Calculated properties

HSE06 + SOC gives free carriers (electrons) in red lead (Pb3O4) [Pbam, no. 55] a maximum power factor divided by relaxation time at room temperature of 5.7 ×10¹⁰ W/(m K² s), a maximum power factor divided by relaxation time at 600 K of 15 ×10¹⁰ W/(m K² s) and a maximum power factor divided by relaxation time at 900 K of 25 ×10¹⁰ W/(m K² s).